Computed values

DFT (r2SCAN) run on Co4FeCr3 [I4/mmm, no. 139] (remark: doubtful: it includes the strain energy of another functional's geometry) finished: E_f = 0.2 eV/atom
DFT (r2SCAN) run on FeAc2NaS6 [Fm-3m, no. 225] finished: E_f = -1.4 eV/atom